Computed values

| formula | space group | theory | remark | result | experiment |
|---|---|---|---|---|---|
| ZrHf3Al2C2 | P3m1 | PET-OMAD-S (machine-learned potential) | - | single-crystal elastic constant C44 90.23 GPa; ν_VRH 0.213; longitudinal sound velocity vl (polycrystalline) 5.219 km/s; transverse sound velocity vt of the polycrystalline aggregate 3.151 km/s; Debye temperature (elastic) 408.0 K | - |
| CaSn2N2 | R-3m | DFT (LDA) | - | theoretical electronic band gap 1.14 eV | - |
| LaYCu2O4 | #164 | DFT (LDA) | - | volume 16.0 Å³/atom | - |
| LaCu2Zn2B | #123 | DFT-PBEsol | doubtful | Drude plasma energy ħω_p along the c axis 2.879 eV; bulk resistivity × MFP, c direction 23.05 10⁻¹⁶ Ω m² | - |
| SrCu2SiS3Se | P1 | DFT-PBEsol | without LO-TO splitting | highest phonon wavenumber at q = 0 (without LO–TO splitting) 492 cm^-1 | - |
| Ca2CuZn6 | #164 | DFT-PBEsol | without LO-TO splitting | highest phonon wavenumber at q = 0 (without LO–TO splitting) 222 cm^-1 | - |
| KGaC2O6 | #148 | DFT-PBEsol | doubtful | hole effective mass (harmonic mean over directions) 4.101 m_e | - |
| Ta6CN2 | #162 | SevenNet-0 (machine-learned potential) | - | bulk modulus K 274 GPa | - |
| La2Pt2SbAs | #12 | DFT-r2SCAN | - | volume 24.0 Å³/atom | - |
| B2 CoSi | - | DFT-r2SCAN | - | unit-cell parameter a 2.764 Å; ρ_calc 6.845 g/cm3; ⟨dNN⟩ 2.393 Å; mean nearest-neighbour (NN) distance of silicon for a coordination number of 8 2.393 Å | CoSi (B20, P213): density 6.5 g/cm³ |
| Be2SnZn2S5 | #44 | DFT-r2SCAN | - | volume 19.1 Å³/atom | - |
| SrPdZn3 | #107 | DFT-PBEsol | - | bulk modulus K 65 GPa | - |